{"formula": "substitutional C on an O site with added H near the amorphous Al2O3/amorphous InGaZn4O7 interface", "case": "z = 0.3 Å into amorphous Al2O3, with z = 0 at interface 1", "xc": "r2SCAN", "remark": "one site in one model; one charge is only metastable; the same calculation in HSE06 missed its lab check", "+1/0 trap level above the valence band edge of amorphous InGaZn4O7 [eV]": 1.87, "+1/-1 trap level above the valence band edge of amorphous InGaZn4O7 [eV]": 1.45}
{"formula": "cubic CaF2 (calcium difluoride)", "sg": "Fm-3m", "case": "palladium interstitial (Pd_i)", "xc": "r2SCAN with HSE06 band edges", "remark": "a lower state may be missing; such peaks were too low in GaN", "PL peak position for radiative hole capture by the 0 charge state [eV]": 3.45}
{"formula": "aluminum (111) (clean starting surface, added bromine coverage 3.6 nm⁻²)", "case": "recoil ejection of Br from the surface, topmost Br, bonded to 1 surface Al atom, initial velocity along the outward normal, 0.83 nm² supercell, T = 0 K", "xc": "r2SCAN molecular dynamics", "remark": "not checked against measurements", "estimated final outward KE of escaped BrAl following a recoil of 3.5 eV [eV]": 0.05, "estimated final outward KE of escaped BrAl following a recoil of 4.65 eV [eV]": 0.82}
{"formula": "β-Si3N4(0001) surface with 6.0 NH2 groups and 6.0 NH groups per nm²", "case": "etch step (*N)2(*NH)Si(CH3) + HCl(g) → (*N)2(*NH)SiCl + CH4(g) (HCl replacing CH3), 1.50 nm² supercell", "xc": "transition-state theory on RPBE//r2SCAN+rVV10", "remark": "r2SCAN+rVV10 missed its lab check on barriers; a higher saddle may lie on the way; a proton is already shared or passed in the adsorbed state; the saddle may be that of another motion; this method's largest rise lies between other states", "log10 of the elementary-step rate constant in s⁻¹ from the adsorbed state at T = 25 °C": -15.2, "log10 of the elementary-step rate constant in s⁻¹ from the adsorbed state at T = 250 °C": -2.5, "log10 of the elementary-step rate constant in s⁻¹ from the adsorbed state at T = 600 °C": 4.3}
{"formula": "oxygen interstitial near the heterointerface of an amorphous Al2O3 film on amorphous In3GaZn2O8", "case": "2.9 Å into amorphous Al2O3 from interface 2, bonded to 2 Al + 1 In at charge +2 and to 2 Al + 1 Zn at charge -2", "xc": "HSE06", "remark": "one site in one model; shallow levels aren't counted; includes a wider rearrangement of the stack; the defect moves or rebonds away from this site; its depth differs with its charge", "stable charge state at the VBM of amorphous In3GaZn2O8 [e]": 2, "thermodynamically stable charge state for E_F at the a-In3GaZn2O8 CBM [e]": -2}
{"formula": "amorphous In-Zn oxide (In:Zn = 2:1)", "case": "Zn atom (bonded to 5 O at 1.96 to 2.33 Å), defect-free, quenched sample 8", "xc": "r2SCAN", "remark": "such values missed their lab check; a learned potential made the glass", "QCC C_Q for Zn-67 [MHz]": -21.6, "asymmetry parameter η of the electric field gradient tensor": 0.67}
{"formula": "C-type (bixbyite) In2O3(111) without adsorbates", "case": "surface In atom (bonded to 5 O, and to O of the adsorbate; 1.2 Å below the adsorbate-free surface's top heavy atom; one of 2 alike) beside intact adsorbed hexafluoroacetylacetone (enol), coverage = 0.56/nm2", "xc": "PBEsol ΔSCF on r2SCAN+rVV10 geometries", "remark": "its lab check passed, but had no case like this", "In 3d5/2 relative binding energy (substrate line set to zero) [eV]": 0.12}
{"formula": "rhombohedral ZnInGaO4 (IGZO)", "sg": "R3m", "case": "erbium substitutional on gallium (Er_Ga), modeled as ordered, uncharged defects at 1E20/cm³", "xc": "r2SCAN + T-matrix and Boltzmann transport", "remark": "this method missed its lab check; the real, disordered material conducts heat much less well", "mean defect scattering rate of 1 THz phonons [ns⁻¹]": 0.36, "mean defect scattering rate of 1.5 THz phonons [ns⁻¹]": 3.2}
{"formula": "AlHMe2 adsorbed on Si(111), with one H on each top Si atom", "case": "molecular adsorption, coverage 0.87 nm⁻²", "xc": "r2SCAN+rVV10", "shortest bond from adsorbate Al to surface H [angstrom]": 1.92, "largest Δr(Al–H) upon adsorption [angstrom]": 0.013, "largest Δr(Al–C) upon adsorption [angstrom]": 0.010}
{"formula": "the gas-phase dissociation NbO(OH)(OiPr)2 → Nb(OH)(OiPr)2 + O", "xc": "ωB97M-V//ωB97X-D3(BJ)", "remark": "not checked against measurements; a ground state's spin is unsure", "bond dissociation energy D_0 [eV]": 7.58}
{"formula": "the gas-phase reaction Hf(CH3O)3Cp + SiH(OSiH3)3 → Hf(Si(OSiH3)3)(CH3O)3 + CpH", "case": "second reactant: a molecular model of a hydride; surface modeled: silica", "xc": "ωB97M-V//ωB97X-D3(BJ)", "remark": "not checked against measurements", "enthalpy change from reactants to products at 298 K [kJ/mol]": 179.3, "Gibbs free energy of reaction at 100 °C and 1 bar [kJ/mol]": 177.0, "Gibbs free energy of reaction at 200 °C and 1 bar [kJ/mol]": 176.6, "Gibbs free energy of reaction at 300 °C and 1 bar [kJ/mol]": 176.3, "Gibbs free energy of reaction at 400 °C and 1 bar [kJ/mol]": 176.0}
{"formula": "homogeneous gas-phase protolytic reaction between SiH2I2 and (CH3)3CNH2 producing SiH2INHC(CH3)3 and HI", "xc": "CCSD(T)//ωB97X-D3(BJ)", "enthalpy change from reactants to products at 298 K [kJ/mol]": 7.4}
{"formula": "O vacancy near the interface of nitrided SiO2 on 4H-SiC(11-20)", "case": "2.6 Å into the amorphous SiO2 from interface 1, at a site bonded to 2 Si, Fermi level at the VBM of 4H-SiC, against O2 molecules", "xc": "HISS", "remark": "one site in one model; its rebonding leaves an atom further out short of a bond; not converged with the cell's size; not checked against measurements", "ΔE_f, charge state +2 [eV]": 5.65}
{"formula": "2D heterojunction of monolayer ZrS2 and polar α-In2Se3-structured monolayer Al2Se3", "case": "1×1-on-1×1 interface, polar layer strained to the common lattice, its dipole oriented away from the ZrS2 adjoining its hexacoordinate side", "xc": "r2SCAN+rVV10", "remark": "not checked against measurements", "interlayer BE [meV Å⁻²]": 16.81, "distance from the top atomic plane of the lower layer to the bottom atomic plane of the upper layer [angstrom]": 3.150, "electrostatic potential step ΔV (upper minus lower vacuum) [V]": -2.059, "areal density of electrons transferred from the polar layer to ZrS2 [×10¹² cm⁻²]": 1.81}
{"formula": "monoclinic Al7GaN8", "sg": "Cm", "case": "iridium substitutional on gallium (Ir_Ga), chemically ordered alloy, growth conditions giving the lowest formation energy, Δμ(Ir) = -0.98 eV, Δμ(Ga) = -0.27 eV with respect to elemental Ir and Ga", "xc": "r2SCAN with HSE06 band edges", "remark": "an unsure finite-size correction; not checked against measurements", "ΔE_f(q = +3) with the Fermi energy at the VBM [eV]": 2.83, "ΔE_f(q = -3) with the Fermi energy at the VBM [eV]": 19.17, "ΔE_f(q = -4) with the Fermi energy at the VBM [eV]": 24.73}
{"formula": "HfO2 on Si(001) with a nitrided SiO2 interfacial layer", "case": "Hf atom (bonded to 1 N at 2.05 Å and 6 O at 2.05 to 2.51 Å; 0.3 Å into the amorphous SiO2 from the SiO2/HfO2 interface nearest the channel's lower face) in a stack", "xc": "HSE06 ΔSCF", "remark": "atoms' shifts narrowly missed their lab check; one small model of the interface; a final state kept from drawing electrons into an empty level; the frozen core made Hf's shifts 21% too large in test molecules; includes this model's interface dipole", "Hf 4f binding energy shift relative to the average inside the amorphous HfO2 [eV]": 0.33}